Simulation summary

With PET-OMAD-S (machine-learned potential), we obtain for monoclinic Hg2Sn2Bi3As (C2) (remark: doubtful: the cell and its end members may not have kept one structure) an energy of mixing ΔE_mix (reference states: HgSnAs2 and HgSnBi2, both in space group I-42d) of -9.670 meV/atom.